Simulation summary

Ge (space group Fd-3m), recoiling Ge atom, bonded to 4 Ge, 144-atom cell at 0 K, kicked along [-1 0.19 0], 47° from pointing at a bonded neighbour, on a line that passes 1.5 Å from the Ge atom 4.5 Å ahead by r2SCAN molecular dynamics (remark: not checked against measurements) => displacement threshold Td for residual damage of any type 19.7 eV, displacement threshold Td for generating any Frenkel pair 19.7 eV
amorphous Ga-Zn oxide (Ga:Zn = 1:1), random atom, defect-free by r2SCAN ΔSCF (remark: not checked against measurements; a learned potential made the glass) => Eb(O 1s, highest of 16 sites) − Eb(O 1s, defect-free film mean) 0.22 eV, O 1s binding energy shift scatter (1σ, 16 sites) 0.22 eV, O 1s core-level binding energy shift relative to the O average in the defect-free film, averaged over the 7 sites bonded to 2 Ga and 1 Zn -0.09 eV, O 1s core-level binding energy shift relative to the O average in the defect-free film, averaged over the 3 sites bonded to 1 Ga and 2 Zn -0.29 eV, O 1s core-level binding energy shift relative to the O average in the defect-free film, averaged over the 3 sites bonded to 1 Ga and 3 Zn -0.09 eV, average Zn 2p chemical shift from the mean zinc binding energy in the defect-free film (4 sites) -0.17 eV
gaseous Cu(dmap)⁺, doublet, cation of: (1-dimethylamino-2-propoxo)copper by ωB97X-D3(BJ) => interatomic distance d(Cu-O) 1.790 Å, interatomic distance d(Cu-N) 1.970 Å, nitrogen–copper–oxygen angle 92 degrees
amorphous InGaZnO4 of low density (5.24 g/cm³), Ga atom (neighbours O at 1.85, 1.88, 2.02 and 2.09 Å; H at 1.68 Å; nearest metal Zn at 3.13 Å; 1.68 Å from the defect) at an O vacancy holding one H (charge -1; as H on metal; the missing O was bonded to 1 In, 1 Ga and 1 Zn; nearest metals Zn at 1.5 Å, Ga at 1.9 Å, In at 2.2 Å, Zn at 2.7 Å and In at 3.1 Å) by LAK on r2SCAN geometries (remark: such values missed their lab check; a learned potential made the glass; metals trap two of the electrons, and in HSE06 such forms are almost never as stable as charge +1; the sign means little, as η is near 1) => ⁷¹Ga quadrupolar coupling constant C_Q -12.6 MHz, quadrupolar asymmetry parameter ηQ 0.93
gaseous AlH2(NiPr2), name: (diisopropylamido)dihydridoaluminium by B2GP-PLYP-D3(BJ)//ωB97X-D3(BJ) (remark: not checked against measurements) => adiabatic ionization energy (AIE) 7.59 eV
bare Pt(111), reaction [C6H15O3Si]* + Ru(tmm)(CO)3 → [C6H15O3Si]Ru(tmm)(CO)2* + CO (Ru(tmm)(CO)3 = tricarbonyl(trimethylenemethane)ruthenium) at a full inhibitor layer of trimethoxy(propyl)silane (bound by Si(nPr)(OMe)3 → SiC6H15O3* + ½ H2; 1.8 per nm²), 1.67 nm² cell by optB88-vdW//r2SCAN+rVV10 (remark: not checked against measurements) => energy change of reaction from isolated reactants to adsorbed products 0.66 eV, E(separated products) − E(separated reactants) 0.94 eV
a-SiO2 (1 OH : 6 Si) with a single Cu interstitial, charge +2, Fermi level at mid-gap, mean over cells' lowest sites by r2SCAN+rVV10 on r2SCAN geometries (remark: not checked against measurements; the glass is a bond-switching model) => solution energy relative to bulk Cu 4.11 eV, incorporation energy relative to an isolated Cu atom -0.03 eV
InCa2 (space group Pnma), r2SCAN structure, axes b < a < c by PBEsol + Boltzmann transport with a constant mean free path (remark: the same calculation in r2SCAN missed its lab check) => apparent carrier density 1/(e·abs(⟨RH⟩)) at 295 K 1.41 ×10²² cm⁻³, μ_Hall/ℓ (T = 295 K, MFP ℓ in nm) 1.21 cm²/(V s)
Al(N(CH3)2)(acac) adsorbed on Al/Rh-terminated RhAl(110), acac: acetylacetonate by r2SCAN+rVV10//rev-vdW-DF2 (remark: the same calculation in rev-vdW-DF2 missed its lab check) => formation energy E_f with respect to solid aluminum and gaseous CH4, H2O, NH3 and H2 3.41 eV
gas-phase dissociative ionization e⁻ + Ru(MeCp)(dmpd) → Ru(dmpd) + MeCp⁺ + 2 e⁻, dmpd: 2,4-dimethylpentadienyl by r2SCAN-D4//ωB97X-D3(BJ) (remark: not checked against measurements; a ground state's spin is unsure) => thermodynamic threshold energy at 0 K 13.01 eV
CH3CCH2 adsorbed on Mo(110) by r2SCAN+rVV10//rev-vdW-DF2 (remark: the same calculation in rev-vdW-DF2 missed its lab check; some starts fell apart, so it may be short-lived) => E_f (vs. CH4(g), H2(g)) 1.42 eV
isolated N⁰–Ta⁰ atom pair, lowest electronic state found, relative to the separate atoms by scalar-relativistic ωB97M-V (remark: not checked against measurements) => interatomic potential energy U(r) at r = 0.5 Å 762.1 eV, interatomic potential energy U(r) at r = 0.6 Å 419.9 eV, interatomic potential energy U(r) at r = 0.7 Å 235.6 eV
shorted metal-ferroelectric-metal structure of Pca2_1 Hf0.5Zr0.5O2(001) with Mo(110) as top and bottom electrodes, 8 cation planes thick, ordered alloy, bcc Mo strained to fit the film, single domain, polarization counted from cubic fluorite, with Si in place of all the outermost cations at its top interface by RPBE on r2SCAN+rVV10 geometries (remark: not checked against measurements; an interface reacted) => ferroelectric modulation of the two-interface mean electron barrier (P↑ minus P↓) -0.26 eV, energy asymmetry between the polar states, E(Pup) − E(P_down) 0.34 J m-2
TaSi2 (space group P6222), Ti on Si's site, rich limits set by the pure elements or spontaneous vacancies, ignoring other compounds by r2SCAN (remark: not checked against measurements) => E_sol(Ti), Ta-rich, μ_Ti = E_bulk(Ti) 0.17 eV, E_sol(Ti), Si-rich, μ_Ti = E_bulk(Ti) 0.86 eV
4H-SiC (space group P63mc), interstitial C, net spin 0 μB at charge +2 and 1 μB at charge +1 by DD-r2SCAN (remark: such values missed their lab check) => 0 K emission peak width (FWHM) for capture of a CBM electron by the +2 charge state 0.42 eV
gaseous SiMe2(iPr)⁺, singlet, cation of: isopropyldimethylsilicon by ωB97X-D3(BJ) => Hirshfeld charge of the silicon atom 0.68 e, net Hirshfeld charge of each methyl (CH3) ligand 0.08 e, Hirshfeld charge of the iPr ligand 0.16 e